surface reaction between RhCl(PF3)2* and BH2* giving Rh(PF3)2* and BH2Cl* on rhodium (211) by rev-vdW-DF2 (remark: this method missed its lab check; a bond is so stretched that an adsorbate may be little more than its pieces; the barrier may be far too high, as the path may not begin at the reactant's lowest pose; the path may not begin at the reactant's pose; no saddle, as the path falls straight to the products) => energy barrier of the proposed pathway from the isolated adsorbed reactants 0.79 eV
surface reaction between Al(CH3)3* and RuF5* giving Al(CH3)3F* and RuF4* on ruthenium (0001) by RPBE//rev-vdW-DF2 (remark: a lower path, on which other bonds change too, may exist; the barrier may be far too high, as the top wasn't joined to the reactant; no saddle, as the path falls straight to the products; further bonds break past the saddle) => energy barrier of the proposed pathway from the isolated adsorbed reactants 0.70 eV
reaction of adsorbed Ti(CH3)Cl3 with adsorbed SiI3 to adsorbed Ti(CH3)Cl2 and adsorbed SiClI3 on Si/Ti-terminated C54-TiSi2(131) (axes a < b < c) by r²SCAN+rVV10//rev-vdW-DF2 (remark: the same calculation in rev-vdW-DF2 missed its lab check; the barrier may be far too high, as the top wasn't joined to the reactant; no saddle, as the path falls straight to the products; a reactant or product has no intact minimum) => energy barrier of the proposed pathway from the isolated adsorbed reactants 2.05 eV
the reaction Ta(CH3)3(NH2)Cl2* + H* → Ta(CH3)2(NH2)Cl2* + CH4* on N-terminated ε-TaN(10-11) by rev-vdW-DF2 (remark: this method missed its lab check; a bond is so stretched that an adsorbate may be little more than its pieces; a pose with a barely broken bond is lower; the barrier may be far too high, as the path may not begin at the reactant's lowest pose; the path may not begin at the reactant's pose; no saddle, as the path falls straight to the products) => energy barrier of the proposed pathway from the isolated adsorbed reactants 1.29 eV
Ru(CH3)F4* + H* → RuF4* + CH4* on RuAl(110) (Al/Ru termination) by r²SCAN+rVV10//rev-vdW-DF2 (remark: the same calculation in rev-vdW-DF2 missed its lab check; the barrier may be far too high, as the top wasn't joined to the reactant; no saddle, as the path falls straight to the products; the slab's lower magnetic state isn't used) => energy barrier of the proposed pathway from the isolated adsorbed reactants 1.38 eV
reaction SiI* + H* → HI* + Si* on Si-terminated NiSi2(111) precovered with 15.6 Si per nm², 1.15 nm² cell by optB88-vdW//rev-vdW-DF2 (remark: the same calculation in rev-vdW-DF2 missed its lab check on clean surfaces' barriers; the surface itself rearranges; no saddle, and the path may rise further) => energy barrier of the proposed pathway from the isolated adsorbed reactants 1.96 eV